DFT results

1. CuFeO(PO4) (C2/c): r²SCANh calculated energy gap 2.69 eV
2. MnNiP (P4/nmm, no. 129): PBE calculated energy gap 0.00 eV